When pentakis(dimethylamido)tantalum adsorbed on a full inhibitor layer of bis(dimethylamino)dimethylsilane (bound by SiMe2(NMe2)2 + H* → SiC4H12N* + C2H7N; 0.7 per nm²) on methyl-functionalized amorphous SiO2 (model of SiOCH) with 2.8 Si-CH3/nm² and 1.4 OH/nm² (simulation cell cross-section 1.45 nm²) is calculated with rev-vdW-DF2//r2SCAN+rVV10 (remark: not checked against measurements; one patch of a glass that a learned potential made; the slab may have a lower form), the molecular adsorption energy (negative if bound) is -0.66 eV.
We ran rev-vdW-DF2//r2SCAN+rVV10 on MoO2Cl2 adsorbed on a full inhibitor layer of (dimethylamino)trimethylsilane (bound by SiMe3(NMe2) + H* → SiC3H9* + C2H7N; 2.0 per nm²) on beta-Si3N4 (0001) with 6.0 OH and 6.0 NH groups per nm² (simulation cell cross-section 1.50 nm²) (remark: not checked against measurements; the slab has a lower form) and found that its molecular adsorption energy (negative if bound) is -0.29 eV.